Calculated properties

| Crystal | Space group | Case | Theory | Remark | Result |
|---|---|---|---|---|---|
| single As vacancy near where HfO2 meets the In-terminated (001) face of InAs | - | IF 1, upper cation-terminated (001) InAs face against HfO2, depth 8.1 Å in InAs, NN: 4 In | r2SCAN | one site in one model; one charge is only metastable; the same calculation in HSE06 missed its lab check | ε(-1/-2) − E_VBM, InAs 0.92 eV |
| third intermediate in the aqueous cleavage of the Si-Si bond of SiH2(OH)-SiH3 (a cluster model of silicon) by HF2⁻ with NH4⁺ | - | 3 further explicit waters, etchant at 1 mol/L, its parts already together, associative path; at this point: with the bond broken and a new group on the center | B3LYP-D4/C-PCM | - | Si–Si(leaving group) distance 4.494 Å |
| bare Pt(111) | - | surface Pt atom (bonded to 9 Pt, and to O of the adsorbate; level with the adsorbate-free surface's top heavy atom) beside intact adsorbed acetylacetone (enol), coverage 0.94 per nm² | r2SCAN on r2SCAN+rVV10 geometries | - | atoms-in-molecules (AIM) charge on Pt in the ground state 0.18 e; Bader charge on Pt in the core-hole state, including the charge of the hole 0.19 e |
| gaseous Sc(NH2)2 | - | name: diamidoscandium | binary-encounter-Bethe (BEB) theory on G0W0 levels//ωB97X-D3(BJ) | not checked against measurements | Maxwell-averaged electron ionisation rate coefficient ⟨σv⟩ at T_e = 2 eV 1.6e-15 m³/s; Maxwell-averaged electron ionisation rate coefficient ⟨σv⟩ at T_e = 3 eV 6.8e-15 m³/s; Maxwell-averaged electron ionisation rate coefficient ⟨σv⟩ at T_e = 5 eV 2.7e-14 m³/s; Maxwell-averaged electron ionisation rate coefficient ⟨σv⟩ at T_e = 10 eV 9.9e-14 m³/s |
| single Cl adatom on the Zn(0001) surface | - | - | transition-state theory on PBEsol with r2SCAN+rVV10's prefactor | the same calculation in r2SCAN+rVV10 missed its lab check on barriers; only a scale, as the barrier is under 3 kT | adatom hop rate per path along the easy diffusion direction at 25 °C 3.5e+11 s⁻¹; adatom hop rate per path along the easy diffusion direction at 100 °C 5.8e+11 s⁻¹; adatom hop rate per path along the easy diffusion direction at 250 °C 1e+12 s⁻¹; adatom hop rate per path along the easy diffusion direction at 400 °C 1.4e+12 s⁻¹ |
| a-In–Ga–Zn–O with cation ratio In:Ga:Zn = 5:1:6 | - | Zn atom (bonded to 4 O; 3.81 Å from the defect) at interstitial H (charge -1; as H on metal; nearest metals Zn at 1.6 Å, Zn at 1.7 Å, In at 3.1 Å, In at 3.4 Å and Zn at 3.4 Å) | HSE06 on r2SCAN geometries | such values missed their lab check; a learned potential made the glass; usually not the lowest form at this charge; includes a lasting rearrangement of the glass | ⁶⁷Zn NQCC (C_Q) -28.5 MHz |
| reaction Si2Cl6* → SiCl2SiCl3* + Cl* on Si-terminated IrSi(011) (axes b < a < c) precovered with 7.6 Cl per nm² | - | supercell area of 1.57 nm² | harmonic transition-state theory on RPBE//rev-vdW-DF2 | the layer rearranges into a higher form than its reference, and a lower one may exist; may be too fast, as any rise to the separated fragments isn't counted; the reactant is unbound in this method, so this means little | 200 °C forward rate constant, log10(k/s⁻¹) -36.9; 300 °C forward rate constant, log10(k/s⁻¹) -28.5; 400 °C forward rate constant, log10(k/s⁻¹) -22.6 |
| monoclinic ZrO2 | P21/c | complex formed by lanthanum on the zirconium site and a missing oxygen atom (La_Zr–v_O), charge-state-specific ground-state geometry | HSE06 | not checked against measurements | minimum principal component of the elastic dipole tensor, charge state -1, Fermi level at the valence band maximum (positive for expansion) 4.7 eV; middle eigenvalue of the elastic dipole tensor, charge state -1, E_F at the valence band maximum (positive for lattice expansion) 13.4 eV; elastic dipole tensor, max. principal value (q = -1, E_F at VBM, > 0 for expansion) 19.9 eV |